Si(O)–Si dimer bearing H2N on the left and OH on the right (+0.5% applied strain); PBE; energy cost of strain and steric crowding 0.78 eV per dimer
F–Si–Si–Br surface dimer; PBE; energy cost of strain and steric crowding 0.18 eV per dimer; ionization energy EI 5.80 eV
H2P–Si–O–Si(O)–OH dimers at −0.5% strain; PBE; energy cost of strain and steric crowding 0.55 eV per dimer; ionization energy EI 4.89 eV